Simulation summary

LAK run on trigonal Co2Zn2O2TeSe (No. 156), periodic 1/1 multilayer finished: spin polarization ratio near the Fermi energy = -67.17 %, largest on-site spin moment = 2.544 μ_B
LAK run on MnFePtNi (R3m) (remark: not the ground state) finished: spin polarization ratio near the Fermi energy = -39.70 %, largest on-site spin moment = 3.650 μ_B